## PbGe3Si [Imm2, #44]
LDA results
formation energy: 0.2 eV/atom

## BeCu2SnTe4 [I-42m, #121]
r²SCAN results
formation energy: -0.2 eV/atom

## CaFe2O3 [Immm, #71]
PBEsol+SOC results
computed band gap: 0.0 eV

## Fr4BiAsSb4 [Fmm2, #42]
r²SCAN results
computed band gap: 0.5 eV

## ZrSn2S2Se4 [C2/m, #12]
r²SCAN+D3(BJ) results
lattice constant a: 14.14 Å
lattice constant b: 3.756 Å
lattice constant c: 8.840 Å
density: 5.185 g/cm³
mean distance to the nearest neighbour: 2.639 Å
β of the conventional cell: 104.8 °

## Cu2GeO3 [Cc, #9]
r²SCAN results
hole mass (harmonic mean over directions): 3.554 m_e

## ordered Sc0.5In0.5N [I4_1/amd, #141], +1.5% biaxial strain in the (001) plane
MN15 results
computed smallest direct gap: 4.389 eV

## Nb3AlC [Pm-3m, #221]
HSE06 results
lowest optical phonon at the zone centre (negative if imaginary): 167.6 cm⁻¹

## ordered Sn0.5Si0.125Ge0.375 [Pmm2, #25], +6.75% shear strain between [001] and [100]
PET-MAD-S 1.6 (machine-learned potential) results
energy relative to the unstrained cell: 13.07 meV/atom
shear stress: 2.231 GPa

## CsNdS2 [P6_3/mmc, #194], -3% biaxial strain in the (0001) plane
PBEsol+U results
computed band gap: 1.6 eV

## LiN3 [R-3m, #166]
WC results
electron effective mass: 1.66 m_e

## Ga3N2As [P3m1, #156], -2% biaxial strain in the (10-10) plane
PBEsol results
volume: 14 Å³/atom